formula & symmetry & system & functional & result \\
\hline
Nb2S5 & C2 & (100) surface, 15.6 Å film & PBE & average nearest-neighbor distance 2.288 Å; film thickness (nucleus to nucleus) 14.28 Å; smallest interatomic separation 2.168 Å \\
(11-20)-oriented Li$_{4}$Ag$_{2}$PbBi surface & R3m & 9.4 Å slab & PBEsol & average nearest-neighbor distance 2.758 Å; film thickness (nucleus to nucleus) 7.774 Å; smallest interatomic separation 2.701 Å \\
NiFe & P2/m & (001) surface, 22.6 Å film & PBE & average nearest-neighbor distance 2.488 Å; film thickness (nucleus to nucleus) 20.48 Å; smallest interatomic separation 2.477 Å \\
Si3C2Ge & I-4m2 & (100) surface, 6.6 Å film & PBE & average nearest-neighbor distance 1.944 Å; film thickness (nucleus to nucleus) 5.722 Å; smallest interatomic separation 1.826 Å \\
WMoTe$_{4}$ & - & atomically thin sheet & PBEsol & average nearest-neighbor distance 2.702 Å; geometric thickness (center to center of the outermost atoms) 3.612 Å; unit cell dimension a 3.487 Å; lattice parameter b 6.038 Å; mean separation ⟨d⟩ between tellurium and its 3 closest neighbors 2.704 Å \\
(001)-oriented MoP$_{4}$ surface & C2/c & 8.1 Å slab & PBEsol & average nearest-neighbor distance 2.222 Å; film thickness (nucleus to nucleus) 6.414 Å; smallest interatomic separation 2.185 Å \\
(010)-oriented YIn$_{2}$N$_{3}$ surface & Immm & 9.6 Å slab & PBEsol & average nearest-neighbor distance 2.309 Å; film thickness (nucleus to nucleus) 7.157 Å; smallest interatomic separation 2.288 Å \\
Ga2TeSe & R3m & sheet, 1 layer & PBE+D3(BJ) & average nearest-neighbor distance 2.514 Å; geometric thickness (center to center of the outermost atoms) 4.909 Å; unit cell dimension a 3.929 Å \\
(001)-oriented IrCoGeSi surface & P2$_{1}$ & 14.1 Å slab & PBEsol & average nearest-neighbor distance 2.347 Å; film thickness (nucleus to nucleus) 13.57 Å; smallest interatomic separation 2.231 Å \\
WMoS$_{4}$ & Cm & atomically thin sheet, N = 2 layers & r²SCAN+D3(BJ) & average nearest-neighbor distance 2.401 Å; geometric thickness (center to center of the outermost atoms) 9.327 Å; average interlayer spacing 6.205 Å \\
Ag & - & slab model of the (001) surface, ~12 Å thick, outermost Ag replaced by Cu & LDA & average nearest-neighbor distance 2.666 Å; geometric thickness (center to center of the outermost atoms) 9.337 Å; separation between a replacement atom and the closest atom in the rest of the thin film 2.584 Å \\
(11-20)-oriented Si$_{5}$CGe$_{4}$ surface & R3m & 7.5 Å slab & PBEsol & average nearest-neighbor distance 2.226 Å; film thickness (nucleus to nucleus) 6.997 Å; smallest interatomic separation 1.803 Å \\
(11-20)-oriented Au$_{2}$Ag surface & P-3m1 & 5.8 Å slab & PBEsol & average nearest-neighbor distance 2.754 Å; film thickness (nucleus to nucleus) 4.220 Å; smallest interatomic separation 2.750 Å \\
ZnSe & P4/nmm & atomically thin sheet, N = 4 layers & PBE+D3(BJ) & average nearest-neighbor distance 2.518 Å \\
ZrWN2 & P-6m2 & (11-20) surface, 3.6 Å film & PBEsol & average nearest-neighbor distance 2.037 Å; film thickness (nucleus to nucleus) 2.412 Å; smallest interatomic separation 2.030 Å \\
(11-20)-oriented TaWC surface & P3m1 & 6.1 Å slab & PBEsol & average nearest-neighbor distance 2.084 Å; film thickness (nucleus to nucleus) 4.662 Å; smallest interatomic separation 2.034 Å \\
AlSe & C2/m & sheet, 2 layers & r²SCAN+D3(BJ) & average nearest-neighbor distance 2.448 Å; geometric thickness (center to center of the outermost atoms) 8.839 Å \\
PtPd & - & slab model of the (100) surface, around 9 Å thick, {111} surface in the parent cubic setting, substitutional Ni on the outermost Pd sites & PBE & average nearest-neighbor distance 2.666 Å; geometric thickness (center to center of the outermost atoms) 6.726 Å; separation between a replacement atom and the closest atom in the rest of the thin film 2.629 Å \\
W$_{2}$MoS$_{3}$Se$_{3}$ & Cm & atomically thin sheet, number of layers: 1 & PBE+D3(BJ) & average nearest-neighbor distance 2.446 Å; geometric thickness (center to center of the outermost atoms) 3.440 Å; unit cell dimension a 3.222 Å; lattice parameter b 16.70 Å \\
Pt2STe & R3m & sheet, 1 layer & PBE+D3(BJ) & average nearest-neighbor distance 2.464 Å; geometric thickness (center to center of the outermost atoms) 3.959 Å; unit cell dimension a 3.742 Å \\
NbMo & - & (010) film, about 9 Å thick ({110} on the underlying cubic axes), with Re for the outermost Mo & PBE & average nearest-neighbor distance 2.710 Å; geometric thickness (center to center of the outermost atoms) 6.957 Å; separation between a replacement atom and the closest atom in the rest of the thin film 2.633 Å \\
1T-HfSe2 & P-3m1 & sheet, 4 layers & PBE+D3(BJ) & average nearest-neighbor distance 2.671 Å; geometric thickness (center to center of the outermost atoms) 21.42 Å; average interlayer spacing 6.081 Å \\
(100)-oriented Hf$_{2}$Zr$_{2}$AuCu surface & C2/m & 11.2 Å slab & PBEsol & average nearest-neighbor distance 2.803 Å; film thickness (nucleus to nucleus) 9.308 Å; smallest interatomic separation 2.735 Å \\
(110)-oriented MgO surface & Fm-3m & 4.5 Å slab & PBEsol & average nearest-neighbor distance 2.059 Å; film thickness (nucleus to nucleus) 2.899 Å; smallest interatomic separation 2.039 Å \\
(100)-oriented Ni$_{2}$MnGa surface & I4/mmm & 5.6 Å slab & PBEsol & average nearest-neighbor distance 2.439 Å; film thickness (nucleus to nucleus) 3.942 Å; smallest interatomic separation 2.360 Å \\
(100)-oriented In$_{5}$P$_{2}$As$_{2}$Sb surface & I-4m2 & 6.4 Å slab & LDA & average nearest-neighbor distance 2.581 Å; film thickness (nucleus to nucleus) 5.136 Å; smallest interatomic separation 2.522 Å \\
(311)-oriented Al surface & Fm-3m & 3.6 Å slab & PBEsol & average nearest-neighbor distance 2.774 Å; film thickness (nucleus to nucleus) 2.458 Å; smallest interatomic separation 2.774 Å \\
(001)-oriented rutile HfO$_{2}$ surface & - & 8.0 Å slab & PBEsol & average nearest-neighbor distance 1.994 Å; film thickness (nucleus to nucleus) 6.381 Å; smallest interatomic separation 1.942 Å \\
(11-20)-oriented Ga$_{3}$P$_{2}$Sb surface & P3m1 & 7.9 Å slab & LDA & average nearest-neighbor distance 2.367 Å; film thickness (nucleus to nucleus) 7.170 Å; smallest interatomic separation 2.300 Å \\
MoGeSi & I4mm & (110) surface, 11.4 Å film & LDA & average nearest-neighbor distance 2.554 Å; film thickness (nucleus to nucleus) 9.340 Å; smallest interatomic separation 2.485 Å \\
(11-20)-oriented HgPbSTe surface & R3m & 4.8 Å slab & PBEsol & average nearest-neighbor distance 2.645 Å; film thickness (nucleus to nucleus) 3.140 Å; smallest interatomic separation 2.572 Å \\
alpha-CsSO2F & Pnma & (010) surface, 12.6 Å film & PBEsol & average nearest-neighbor distance 1.855 Å; film thickness (nucleus to nucleus) 11.68 Å; smallest interatomic separation 1.468 Å \\